{"compound": "Hf2 Si2 Ta1(100) surface", "space_group": "P4/mbm", "system": "10.2 Å film", "method": "r²SCAN", "calculated band gap [eV]": 0.00}
{"compound": "Mo1 S8 Ta1 V2", "space_group": "Imm2", "method": "rev-vdW-DF2", "calculated band gap [eV]": 0.00}
{"compound": "Rh4 Ta1", "space_group": "I4/mmm", "method": "r²SCAN", "calculated band gap [eV]": 0.00}
{"compound": "As1 P5 Y6(010) surface", "space_group": "C2/m", "system": "17.9 Å film", "method": "LDA", "calculated band gap [eV]": 0.00}